DFT results

compound; space group; system; theory; remark; result
cubic SrAu₄In; F4̄3m; -; PBEsol; -; "Drude plasma energy ħω_p averaged over directions 4.576 eV; ⟨ρλ⟩ (orientational average) 12.91 10⁻¹⁶ Ω m²; ν_VRH 0.400; longitudinal sound speed in the polycrystalline material 3.104 km s⁻¹; speed of sound (shear waves, polycrystal) 1.267 km s⁻¹; Debye temperature ΘD from the average sound velocity 155.6 K"
PdZn3N; Pm-3m; -; PBEsol; -; "Drude plasma energy ħω_p averaged over directions 5.188 eV; ⟨ρλ⟩ (orientational average) 10.85 10⁻¹⁶ Ω m²; ν_VRH 0.390; longitudinal sound speed in the polycrystalline material 4.658 km s⁻¹; speed of sound (shear waves, polycrystal) 1.981 km s⁻¹; Debye temperature ΘD from the average sound velocity 283.2 K"
tetragonal Sc₃Pd₂Ga; P4/mmm; -; r2SCAN; -; "Drude plasma energy ħω_p averaged over directions 4.544 eV; ab-plane unscreened plasma frequency 5.078 eV; Drude plasma energy ħω_p along the c axis 3.221 eV; ⟨ρλ⟩ (orientational average) 12.85 10⁻¹⁶ Ω m²; basal-plane ρλ 10.47 10⁻¹⁶ Ω m²; product of resistivity and electron mean free path along the c direction 23.56 10⁻¹⁶ Ω m²"
tetragonal YTi₂Rh₃; P4/mmm; in the unit cell of YHf₂Rh₃; r2SCAN; -; "Drude plasma energy ħω_p averaged over directions 3.191 eV; ab-plane unscreened plasma frequency 3.743 eV; Drude plasma energy ħω_p along the c axis 1.591 eV; ⟨ρλ⟩ (orientational average) 16.56 10⁻¹⁶ Ω m²; basal-plane ρλ 12.81 10⁻¹⁶ Ω m²; product of resistivity and electron mean free path along the c direction 39.89 10⁻¹⁶ Ω m²"
trigonal SrGa₂Si₂; P3̄m1; -; r2SCAN; doubtful; "Drude plasma energy ħω_p averaged over directions 2.615 eV; ab-plane unscreened plasma frequency 2.847 eV"
hexagonal SrRuZn; P6̄m2; -; PBEsol; doubtful; "Drude plasma energy ħω_p averaged over directions 3.959 eV; ab-plane unscreened plasma frequency 3.922 eV"